Simulation summary

[r²SCAN] orthorhombic Y₂Ir₃Si₅ (space group Ibam, #72): bare intraband plasma frequency ħω_p = 2.56 eV, minimum principal-axis bare plasma energy ħω_p,min = 2.31 eV, lowest plasmon excitation energy = 19.28 eV, solar absorptance α_s (opaque) = 51 %, T_lum (film thickness 10 nm) = 37 %, width of the hyperbolic frequency range = 0.00 eV
[r²SCAN] tetragonal Ti₂CoB₂ (space group P4/mbm, #127): magnetisation μ_0M = 0.26 T, spin polarisation at the Fermi level = 51 %